| crystal | symmetry | method | density of states at the Fermi level with spin-orbit coupling [per eV per atom] |
|---|---|---|---|
| MoPuN3 | P21/m | r2SCAN | 0.17 |